First-principles data

r²SCAN+rVV10 predicts that wurtzite AlN doped with 16.7% Y on the cation sites, with the dopants aligned in continuous columns along the c axis (variable-cell relaxation to zero stress, Al₄₀Y₈N₄₈ supercell) has an average volume per cation of 22.78 Å^3, a c/a axial ratio of 1.569 and a mean wurtzite internal parameter u of 0.3881.
scalar-relativistic r²SCAN gives a neutral Be atom interacting with a neutral Bi atom in vacuum (classical trajectories on the repulsive branch of the lowest potential curve found, Bi impinging on stationary Be, laboratory impact energy) (remark: not checked against measurements) a nuclear stopping power per unit atomic number density at 2419 eV of 537 eV Å², a nuclear stopping power per unit atomic number density at 7257 eV of 894 eV Å², a nuclear stopping power per unit atomic number density at 24189 eV of 1370 eV Å² and a nuclear stopping power per unit atomic number density at 72566 eV of 1780 eV Å².
transition-state theory on rev-vdW-DF2//r²SCAN+rVV10 gives pyridine adsorbed on amorphous Ta₂O₅ film surface with an areal OH density of 4.7/nm² (at a gas pressure of 10 Pa, in a 1.27 nm² simulation cell) (remark: not checked against measurements; one patch of a glass that a learned potential made; the slab has a lower form) a log10 of the fractional coverage of physisorbed or chemisorbed intact molecules in equilibrium with the gas at 250 °C, not counting reactions of -1.3.
DFT-PBEsol gives random vacancies on the C sublattice of WC (P6̄m2) (6% of C sites, equivalent to 2.9 per 100 total lattice sites) an RMS atomic displacement from lattice sites of 0.02 angstrom and a largest principal strain against the perfect crystal at equal volume (in any cell, uncertain by up to 2 points) of 0.4 %.
LAK gives TlCu6S4 (I4/mmm) (r2SCAN structure) an average Fermi velocity of 2.42 ×10⁵ m/s.
RPBE//r²SCAN+rVV10 gives the reaction 1/2 Cl2(g) → Cl(surface) on Cl-adsorbed Pt(111) (θ = 1.2 Cl/nm², initially adsorbate-free surface) (in-plane supercell area: 0.80 nm2) (remark: r2SCAN+rVV10 missed its lab check; r2SCAN+rVV10's magnetism here may be an artefact) a mean reaction energy between zero coverage and this coverage of -0.89 eV.
rev-vdW-DF2 gives the elementary step *Al(Me-amd)(C₂H₅) → *Al(Me-amd) + *C₂H₅ over Al/Ir-terminated IrAl(110) (Me-amd: N,N'-dimethylacetamidinate) (remark: this method puts whole depositions too far uphill) a reaction energy relative to isolated adsorbed species, without coadsorbate interactions of -0.22 eV.
r²SCAN on r²SCAN+rVV10 geometries gives the reaction Si-F + HF → Si-F + HF of one molecule with one Si-F bond in F-doped silicon oxide (SiOF) with 7 at.% F (amorphous Si₃₆F₈O₆₈ model) (lowest located in a site search for this bond type) (remark: the same calculation in r2SCAN+rVV10 missed its lab check on reaction energies; the glass is a bond-switching model; an exchange, so it measures only a rearrangement of the glass) a ΔE_rxn (vs. free molecule + empty glass, by-product removed to the gas phase, negative = favourable) of 0.00 eV.
RPBE predicts that a H interstitial defect in 2H-MoS₂ (P6₃/mmc) (2H polytype, at the measured lattice, charge -1, Cs symmetry, local vibrational mode: the 2nd highest of 3, a bend or wag of H across its bond to S) has a harmonic vibrational frequency of 725 cm⁻¹.
DFT-r2SCAN predicts that an O atom (bonded to 2 In, 1 Ga and 1 Zn; 3.86 Å from the defect) at interstitial H (charge +1; as a hydroxyl; nearest metals Ga at 2.3 Å, In at 2.6 Å, Ga at 2.6 Å, Zn at 2.7 Å and Ga at 2.9 Å) in amorphous InGaZnO4 (remark: such values missed their lab check; a learned potential made the glass) has an electric quadrupole coupling constant C_Q of the O-17 nucleus of -2.41 MHz and an EFG tensor asymmetry of 0.56.
r²SCAN+rVV10 gives (bis(trimethylsilyl)amido)diethylindium adsorbed on hydroxylated α-Al2O3(0001), with 15.3 bridging OH per nm² (coverage 0.73 per nm², intact) a shortest bond from adsorbate In to surface O of 2.34 angstrom, a min. d(H···N), H-bond with surface O-H as the donor of 2.07 angstrom, a largest Δr(In–N) upon adsorption of 0.061 angstrom, a largest Δr(Si–N) upon adsorption of 0.039 angstrom and a largest Δr(In–C) upon adsorption of 0.037 angstrom.
HSE06 on r²SCAN geometries predicts that an O atom (bonded to 3 Ga; 3.22 Å from the defect) at interstitial H (charge -1; as H on metal; nearest metals Ga at 1.6 Å, Ga at 2.4 Å, Ga at 2.6 Å, Ga at 2.9 Å and Ga at 2.9 Å) in glassy Ga₂O₃ (remark: such values missed their lab check; a learned potential made the glass; the structure isn't a minimum in HSE06; usually not the lowest form at this charge) has an electric quadrupole coupling constant C_Q of the O-17 nucleus of 5.19 MHz.
LAK on r²SCAN geometries gives a Zn atom (bonded to 4 O; 3.26 Å from the defect) at interstitial H (charge -1; as a hydroxyl; nearest metals In at 2.6 Å, Zn at 2.6 Å, In at 2.7 Å, Zn at 2.7 Å and In at 2.8 Å) in a-InGaZnO (In:Ga:Zn = 5:1:6) (remark: such values missed their lab check; a learned potential made the glass; the structure isn't a minimum in HSE06; it may ionize in a larger cell; metals trap two of the electrons, and in HSE06 such forms are almost never as stable as charge +1) a C_Q (e²qQ/h) of ⁶⁷Zn of -22.1 MHz.
r²SCAN + spin-orbit coupling + Boltzmann transport with a constant mean free path gives BaAg₂As₂ (I4/mmm) (geometry optimized at the r²SCAN level) (remark: not checked against measurements) an orbital MR (B ⊥ I, Bλ = 100 T nm, three-axis average) of 1.9 %, an orbital MR (B ⊥ I, Bλ = 1000 T nm, three-axis average) of 67 %, a longitudinal orbital MR (three-axis average, field × mean free path = 100 T nm) of 0.40 % and a longitudinal orbital MR (three-axis average, field × mean free path = 1000 T nm) of 7.7 %.
ωB97X-D3(BJ) gives gaseous CF3CO (name: trifluoroacetyl radical) a q_Hirshfeld per F atom of -0.06 e, a least positive Hirshfeld partial charge among the carbon atoms of 0.09 e, a most positive Hirshfeld charge on a single C atom of 0.22 e, a Hirshfeld charge on O of -0.13 e, a Hirshfeld spin population on each F atom of 0.01 and a minimum Hirshfeld spin population on any C atom of 0.14.
r²SCAN+rVV10 gives wurtzite AlN doped with 4.17% Yb on the cation sites (zero stress, one Al₄₆Yb₂N₄₈ SQS supercell, best unconstrained minimum-energy path found for switching 48 f.u.) (remark: 4f levels left out) a V‡ per cation site of 21.62 Å^3, a transition-state c/a ratio of 1.614 and a calculated bandgap energy (at the transition state) of 4.17 eV.
transition-state theory on optB88-vdW//r²SCAN+rVV10 predicts that the reaction RuCpEt(CO)2 → C9H9O2Ru* + H* (by C-H scission; RuCpEt(CO)2 = dicarbonyl(cyclopentadienyl)(ethyl)ruthenium) at a full inhibitor layer of butanethiol (bound by BuSH → C4H9S* + ½ H2; 5.7 per nm²), less one molecule per cell, on clean (0001) surface of ruthenium (at a gas pressure of 10 Pa, in a 1.57 nm² simulation cell) (remark: not checked against measurements; an unconfirmed saddle; with estimated vibrations) has an Arrhenius activation energy referenced to the adsorbed state at 250 °C of 1.42 eV, a log k (base 10, k in s⁻¹) for the surface reaction from the adsorbed state at 250 °C of -2.7, a log10(k_rev/s⁻¹) at 250 °C of 6.0 and a log10 of the reactive sticking probability at 250 °C of -13.9.
DFT-r2SCAN predicts that an O atom (bonded to 2 In and 1 Ga at 1.81 to 2.13 Å) (the lower in coupling of 2 such) in a-InGaZnO (In:Ga:Zn = 2:2:1) (defect-free, melt-quenched sample 3) (remark: such values missed their lab check; a learned potential made the glass) has an electric quadrupole coupling constant C_Q of the O-17 nucleus of 4.69 MHz and an EFG tensor asymmetry of 0.78.
DLPNO-CCSD(T)/CBS//B3LYP-D4 plus ωB97M-V/SMD solvation gives the aqueous reaction HF + H16Si10 (SMILES [SiH2]1[SiH]2[SiH2][SiH]3[SiH2][SiH]1[SiH2][SiH]([SiH2]2)[SiH2]3) → H17FSi10 (SMILES F[SiH]1[SiH2][SiH]2[SiH2][SiH]([SiH3])[SiH2][SiH]([SiH2]1)[SiH2]2) (undissociated solutes at 1 mol L⁻¹ in pure water, no explicit solvent molecules) (remark: checked against only a few measurements; the continuum hydrates HF too weakly) a Gibbs free energy of reaction at 25 °C of -46.2 kJ/mol.
ωB97M-V/SMD//B3LYP-D4 predicts that HF₂⁻-induced Si–C bond scission in SiF₃–CH₃ (low-k OSG cluster model) in aqueous solution (extra explicit waters: 6, etchant: 1 M, mechanism: associative) (remark: this method missed its lab check; the change with temperature is unreliable) has a ΔG‡ at 80 °C (maximum rise in G from the reactants or any prior minimum) of 122.6 kJ/mol and a log10 k (Eyring, per bond, k in s⁻¹, 80 °C, 1 M etchant) of -5.3.
r²SCAN+rVV10 gives a full inhibitor layer of 1-octanethiol (bound by OctSH → C8H17S* + ½ H2) on clean (110) surface of molybdenum (A = 1.54 nm², θ = 5.9 molecules nm⁻²) (remark: this method missed its lab check on layers' densities and losses) a mean reaction energy per molecule of -3.07 eV and a reaction energy for reinstating the most weakly bound molecule in the layer of -3.34 eV.
transition-state theory on HSE06-D3(BJ)//r²SCAN+rVV10 gives the reaction N-H* + MoCl5 → N-MoCl4* + HCl at a full inhibitor layer of acetic acid (bound by AcOH + NH2* → C2H3O2* + NH3; 4.3 per nm²) on amorphous Si₃N₄, surface groups: 4.3 NH₂/nm² + 4.3 NH/nm² (at a gas pressure of 10 Pa, in a 1.16 nm² simulation cell) (remark: not checked against measurements; its edge-sharing tetrahedra may be unusually reactive; one patch of a glass that a learned potential made; the by-product is still bonded; the slab has a lower form; with estimated vibrations) an Ea for desorption of the gaseous product (Arrhenius, 400 °C) of 0.47 eV and a log10 of the rate coefficient for desorption of the gaseous product in s⁻¹ at 400 °C of 12.5.
r²SCAN on r²SCAN+rVV10 geometries gives a C atom (bonded to 2 H, N and C; one of 4 alike) of intact adsorbed Zr(NEtMe)4 on bare MgO (100) substrate (surface concentration Γ = 0.71 nm⁻²) a ground-state partial charge on C from Bader analysis of 0.37 e, a Bader charge of C with the core hole (hole charge included) of -0.73 e, a ΔN_Bader of the adsorbate (core-hole state minus ground state, overestimates charge transfer) of 0.12 and a range of initial-state C 1s core-level shifts among like atoms (max − min) of 0.52 eV.
ωB97M-V/SMD//B3LYP-D4 gives the second intermediate in the aqueous oxidation of the Ga-P bond of GaCl2(H2O)-PH2 (a cluster model of GaP) by H2O2 (3 further explicit waters, etchant at 1 mol/L, multistep oxidation; at this point: with the bond whole and no new group other than water on the metal after the oxidant has split) a Ga-P WBO (bond to leaving group) of 0.72, an intrinsic atomic orbital (IAO) charge on the Ga center of 0.83 e and a q_IAO(leaving P) of 0.88 e.
DFT (LDA) predicts that Ca-Zr co-doped wurtzite Al₀.₇₅Sc₀.₂₅N with 2.08% Ca and 2.08% Zr on the cation sites (σ = 0, single SQS configuration, Al₃₄Sc₁₂ZrCaN₄₈) has a static relative permittivity εr normal to c at constant strain of 9.70 and a κ33 (static, fixed strain) of 13.08.
r²SCAN+rVV10//rev-vdW-DF2 gives BH₃ adsorbed on B-precovered Ir(111) with 21.3 B atoms per nm² (periodic surface cell of 1.03 square nanometres) (remark: the same calculation in rev-vdW-DF2 missed its lab check on clean surfaces; the surface itself rearranges; the search may have missed a lower arrangement of the layer) an adsorption energy, with more negative values meaning stronger binding of -2.39 eV and an adsorption energy relative to that on the clean surface (positive = destabilized) of 0.83 eV.
PBEsol on r²SCAN+rVV10 geometries gives a vacuum-separated Hf₀.₅Zr₀.₅O₂ (111) slab containing 5 cation planes and constructed from the non-centrosymmetric orthorhombic structure (space group Pca2_1) (5 H₂O adsorbed for every 45 Å² of each face, alternately stacked Hf and Zr planes, polar direction parallel to c) (remark: the same calculation in r2SCAN+rVV10 missed its lab check; includes the effect of the field from its faces' net charge) an energy of adsorption on the initially bare film, per H₂O (negative when energetically favoured) of -1.058 eV.
DFT-r2SCAN gives PtSn4 (Ccce) (r2SCAN structure, axes c < a < b) a ballistic-limit conductance per cross-sectional area, current crossing the (111) plane of 0.300 ×10¹⁵ S/m².
a collision-limit estimate on ωB97M(2)//PBE0-D3(BJ) predicts that the gas-phase reaction LiMe → Li + Me (remark: not checked against measurements) has a log10 of the upper limit to the high-pressure-limit rate constant (s⁻¹) at 200 °C of -6.2, a log10 of the upper limit to the high-pressure-limit rate constant (s⁻¹) at 300 °C of -2.4 and a log10 of the upper limit to the high-pressure-limit rate constant (s⁻¹) at 400 °C of 0.3.
optB88-vdW//rev-vdW-DF2 predicts that SiIN(CH₃)₂(ads) → N(CH₃)₂(ads) + SiI(ads) on TiSi(210) (Si termination, cell axes b < c < a) (remark: the same calculation in rev-vdW-DF2 missed its lab check) has a forward activation barrier from the adsorbed reactant of 0.85 eV.
DFT-r2SCAN gives a substitutional Pt impurity adjacent to a H interstitial defect in Si (M_tot = 1 μ_B at q = 0, M_tot = 0 μ_B at q = -1) (remark: the spin is unsure; such values missed their lab check) a relaxation energy in charge state 0, from the equilibrium geometry of charge state -1 of 0.12 eV, a SHR in charge state 0, from the geometry of charge state -1 of 11, an effective phonon energy at charge 0, 0/-1 configuration coordinate of 11 meV, a relaxation energy in charge state -1, from the equilibrium geometry of charge state 0 of 0.12 eV, a SHR in charge state -1, from the geometry of charge state 0 of 7.9 and an effective phonon energy at charge -1, 0/-1 configuration coordinate of 15 meV.
rev-vdW-DF2//r²SCAN+rVV10 gives the reaction Cu* + 2 Cl* + H2(g) → Cu vacancy + CuHCl(g) + HCl(g) at a top Cu atom (originally bonded to 4 Cl) on (001) CuCl₂ (in-plane supercell area: 1.67 nm2) (remark: r2SCAN+rVV10 missed its lab check on which materials etch; a lower magnetic state may exist; its electronic state is in doubt) an overall reaction energy, normalized per atom removed of 4.01 eV.